Simulation summary

Calculations on CoRh2Ir in Pmm2 with RPBE (remark: doubtful: it includes the strain energy of another functional's geometry) yield an energy of mixing from Co3Ir and Rh3Ir in the Pmm2 structure of -6.917 meV/atom.